compound, system, functional, remark, "residual outward E_trans of escaped ZnF(OH) (est., E_recoil = 8.927 eV) [eV]"
HF-modified (3.4 nm⁻²) reconstructed a-InGaZnO4 surface with OH, "recoil ejection of ZnF from the surface, whole-group outward normal kick of ZnF (shared ligands counted), surface bonds 3 Zn-O + 1 F-Zn, Zn depth 1.29 Å below the highest atom, 1.16 nm² cell at 0 K", r²SCAN molecular dynamics, "not checked against measurements; may be off, as the trajectory didn't conserve energy well; a learned potential made the glass", 0.30